Calculated properties

triclinic C15H16N2O3 (P-1, #2); r²SCAN+rVV10 shifted to the HSE06 gap; photon energy at which the direct absorption coefficient reaches 1 μm⁻¹: 4.44 eV; calculated absorption onset relative to the band gap: 0.28 eV; photon energy at which the direct absorption coefficient reaches 10 μm⁻¹: 4.57 eV; absorption coefficient at 589 nm from direct transitions: 0.00 per μm; ideal PCE at 0.5 μm absorber thickness (direct transitions only): 0.0 %
orthorhombic YAu2In2 (Pmmn, #59); r²SCAN; density of states at the Fermi level with spin-orbit coupling: 0.25 per eV per atom
Ti2NbGe2 (P4/mbm); r²SCAN; Ge–Ge nearest-neighbor distance: 2.52 Å; closest Ti–Ge contact distance: 2.58 Å; closest Nb–Ge contact distance: 2.67 Å
monoclinic RbPbZnBr5 (C2/c, #15); r²SCAN+rVV10; closest Zn–Br contact distance: 2.40 Å; closest Pb–Br contact distance: 2.90 Å; closest Rb–Br contact distance: 3.29 Å
tetragonal BaSr2InO (P4/mmm, #123); r²SCAN+rVV10; Ba 5d PDOS at EF (states/eV/Ba atom): 0.61; Sr 4d PDOS at EF (states/eV/Sr atom): 0.30; In 5s PDOS at EF (states/eV/In atom): 0.014; In 5p PDOS at EF (states/eV/In atom): 1.29; O 2p PDOS at EF (states/eV/O atom): 0.007
rhombohedral MnTi2(PO4)3 (R-3c, #167); r²SCAN+U; avg. Bader vol. (Mn): 11.7 Å^3; avg. Bader vol. (Ti): 7.3 Å^3; avg. Bader vol. (P): 2.8 Å^3; avg. Bader vol. (O): 15.6 Å^3
orthorhombic MgV5Ru6 (Immm, #71); r²SCAN with spin–orbit coupling; magnetocrystalline anisotropy constant: 0.022 MJ/m³; magnetic anisotropy energy (MAE): 0.0044 meV per magnetic atom; spin magnetization μ₀M: 0.15 T
rhombohedral ThReI (R-3m, #166); r²SCAN+rVV10; wavelength of the reflectance dip: 460 nm; minimum reflectance of the dip: 31 %
monoclinic LaRhGeSi (P2_1/m, #11); r²SCAN; absorptive part of the interband relative permittivity at 0.5 eV: 53; absorptive part of the interband relative permittivity at 0.75 eV: 30; absorptive part of the interband relative permittivity at 1 eV: 24; absorptive part of the interband relative permittivity at 1.25 eV: 20; absorptive part of the interband relative permittivity at 1.5 eV: 21; absorptive part of the interband relative permittivity at 2 eV: 16
monoclinic K2CdBiH (P2_1/m, #11); HSE06; calculated electronic band gap: 1.12 eV
monoclinic SrCa4Pd2 (P2_1/m, #11); r²SCAN; E_f: -0.42 eV per atom
hexagonal Mg15Cu (P-6m2, #187); r²SCAN; ε1 at 633 nm: -34; imaginary part of the dielectric constant at a wavelength of 633 nm: 10